formula; space group; system; theory; substitution energy [eV]
FeRh2Pt9; P4/mmm; Zn substituting for Fe, 1 in 4; MACE-MPA-0 (machine-learned potential); -0.48